{"compound": "V_Si near the Si4O5N2/Si(001) interface", "system": "2.1 Å into the Si from interface 1, at a site bonded to 4 Si", "method": "HISS", "remark": "one site in one model; a nearby site is lower; a lower state of another sort isn't counted; a broken-symmetry spin state; the same calculation in HSE06 missed its lab check", "Fermi energy relative to the Si VBM at which charge states +1 and 0 are equally stable [eV]": 0.47, "Fermi energy relative to the Si VBM at which charge states 0 and -1 are equally stable [eV]": 1.14}